Simulation summary

Hg$_2$ZrHf in P4mm | DFT (r2SCAN) | lowest ω$_{opt}$(Γ) (< 0 if imaginary): 79.77 cm^-1
GaIn$_3$AsPSb$_2$ in Cm, biaxial ε$_∥$ = -1.5%, (001) plane | BEEF-vdW | volume per atom: 31 Å3/atom
AlFe$_2$Mn in Fm$\bar{3}$m | DFT (r2SCAN) (remark: not the ground state) | electronic DOS in a window of about ±0.2 eV centered on the Fermi energy: 0.909 states/eV per atom | mean magnitude of the group velocity on the Fermi surface: 2.662 10⁵ m/s | spin polarisation in the vicinity of the Fermi level: -46.21 % | largest atomic spin magnetic moment: 2.720 Bohr magnetons
AgBa$_2$ in Amm2 | LAK | computed band gap E$_g$: 0.0 eV
SnGe4S2Se3 in R3m | DFT (r2SCAN) (remark: doubtful: it relaxed to a cell whose proportions differ from the given one's by over 8%) | heat of formation: -0.2 eV/atom
Mg2PAt in I-42d | DFT (PBEsol) | static dielectric constant ε$_0$: 10
tantalum trialuminide in Pm$\bar{3}$m | rev-vdW-DF2 | heat of formation: -0.1 eV/atom [experiment: TaAl3 (I4/mmm): formation enthalpy -26.1 kcal/mol (298 K)]
Sn$_3$SiO$_8$ in C2 | DFT (r2SCAN) | ⟨ε$_∞$⟩: 2.485 | polarization-averaged long-wavelength refractive index: 1.576